Simulation summary

We ran r²SCAN on cubic cesium germanium chloride and found that its calculated density is 3.52 g/cm3 and its crystal binding energy relative to isolated atoms is 3.19 eV/atom. In the lab, CsGeCl3 (hexagonal) shows a density of 3.15 g/cm³ (298 K).
We ran r²SCAN on ordered Mg0.5Zn0.5S (space group P-4m2, tetragonal) and found that its calculated density is 3.03 g/cm3 and its crystal binding energy relative to isolated atoms is 3.57 eV/atom.
We ran r²SCAN on ordered In0.75Ga0.25P (space group P-43m, cubic) and found that its calculated density is 4.60 g/cm3, its decomposition energy (negative if stable) is 19 meV/atom and its crystal binding energy relative to isolated atoms is 3.34 eV/atom.
We ran r2SCAN+rVV10 on Cl2FOP (space group P2_1/c, monoclinic) and found that its calculated density is 2.19 g/cm3, its decomposition energy (negative if stable) is 14 meV/atom and its crystal binding energy relative to isolated atoms is 3.71 eV/atom.
When rutile germanium dioxide (space group P4_2/mnm, tetragonal) is calculated with r²SCAN, the calculated density is 6.22 g/cm3, the decomposition energy (negative if stable) is -472 meV/atom and the crystal binding energy relative to isolated atoms is 5.00 eV/atom. As measured, it has a density of 6.239 g/cm³ (α, tetragonal, 293 K) and a cohesive energy of 340.9 kcal/mol (rutile).
We ran r²SCAN on CsGeI3 (cesium germanium iodide) (space group R3m, rhombohedral) and found that its calculated density is 4.37 g/cm3, its decomposition energy (negative if stable) is -19 meV/atom and its crystal binding energy relative to isolated atoms is 2.60 eV/atom.